We ran PBEsol+DMFT on MnCo$_{2}$Al$_{3}$ (P4/mmm) and found that its maximum dynamically screened moment of a d shell in the paramagnetic state is 1.976 μB and its largest instantaneous d-shell magnetic moment is 2.578 μB.
When the (100) facet of Mo$_{2}$RhNi (I4/mmm) (5.6 Å thick layer) is calculated with PBEsol, the calculated electronic band gap is 0.00 eV.
When a nanosheet of Hf$_{3}$TaS$_{2}$Se$_{6}$ (P2/m) (1L) is calculated with BEEF-vdW, the calculated electronic band gap is 0.00 eV.
We ran optPBE-vdW on the (010) facet of Mg$_{2}$Nb$_{2}$O$_{7}$ (C2/m) (4.4 Å thick layer) and found that its calculated electronic band gap is 3.76 eV.
We ran HSE06 on the neutral point defect V$_{Te}$ (site 1 of 4) in ordered Mg$_{0.375}$Zn$_{0.625}$Se$_{0.5}$Te$_{0.5}$ (Pm) (periodic cell with 32 atoms) and found that its calculated largest eigenvalue gap in the neighborhood of the Fermi level is 1.850 eV and its calculated energy gap between occupied and unoccupied states is 1.850 eV.
When the neutral point defect V$_{W}$ (next to 6 Te) in W$_{3}$Se$_{2}$Te$_{4}$ (P-6m2) (periodic cell with 36 atoms) is calculated with r²SCAN+rVV10, the average nearest-neighbor outward relaxation at the defect site is -0.064 Å and the largest displacement of a host atom is 0.351 Å.
We ran PBEsol on Cr$_{2}$FeAl (F-43m) (remark: doubtful) and found that its compression modulus is 212 GPa.
When the neutral point defect V$_{P}$ in Zr$_{2}$CuP (Amm2) (28-atom host supercell, chemical potentials taken from the elemental phases) is calculated with HSE06 (remark: doubtful: it includes the strain energy of another functional's geometry), the E$_{form}$ is 5.07 eV.
We ran MS1 on the point defect Sn$_{Mg}$ (next to 4 Mg and 12 Zn) in Mg$_{3}$TiZn$_{8}$ (P3m1) (substitution level 1/9) and found that its DOS within ~0.4 eV of E$_{F}$ is 0.470 states/eV per atom.
We ran HSE06 on the (11-20) facet of BaVRuO$_{6}$ (P312) (7.7 Å thick layer) (remark: not the ground state) and found that its CBM depth below vacuum is 4.22 eV.
When the (100) facet of SrCaMgAsSb (Cmc2$_{1}$) (6.7 Å thick layer) is calculated with r2SCAN, the CBM depth below vacuum is 3.18 eV.
We ran PET-OMat-S (machine-learned potential) on NbW2AlN4 (P3m1) (remark: without LO-TO splitting) and found that its top zone-centre optical mode is 807 cm^-1.